DFT results

ScIr3B (Pm-3m), (110) surface by r2SCAN → specific surface energy 2.44 J m-2
HoPaO4 (P4/mmm, #123) by r2SCAN → atomic volume 12.8 A^3/atom
LiFeF4 (Cmmm, #65) by r2SCAN+U → maximum on-site magnetic moment 4.03 Bohr magnetons, net magnetization 0.00 T, energy advantage of parallel spin alignment over the best alternative arrangement -5 meV per magnetic atom
Hf3Ge2SiTe3 (Pmmn, #59) by r2SCAN+rVV10 → atomic volume 22.5 A^3/atom
Cs3Fe2Cl9 (P-3m1, #164) by r2SCAN+U → net spin moment 0.00 Bohr magnetons per atom
Cs2AgAs (Cmcm) by r2SCAN → ΔE_f -0.48 eV/atom
LiCaVO4 (Imma, #74) by r2SCAN → net spin moment 0.00 Bohr magnetons per atom
KBiO2 (R-3m) by r2SCAN → calculated direct band gap 2.09 eV